DFT results

Crystal  Symmetry  Functional  Result
rock-salt ZnS  Fm-3m  a fit to the RPA's screening (on r2SCAN's bands)  inverse screening length 1.36 Å⁻¹
SnSe, doped with 10^20.15 cm⁻³ Ag, grown at 490 °C with anion share 1  -  VASP (PBEsol with hybrid band edges)  base-10 logarithm of the hole concentration per cm³ 19.89; log₁₀ of the charge carried by compensating defects in e per cm³ 18.72; log₁₀(solubility/cm⁻³) 19.15; supersaturation Δμ 0.228 eV